Calculated properties

formula; symmetry; case; theory; near-Fermi-level density of states (DOS, window half-width ≈ 0.4 eV) [states/eV per atom]
Ca₂Fe₂Ge₂N; #12; C-for-N substitution (C_N), 1 of 4 replaced; r2SCAN meta-GGA; 0.441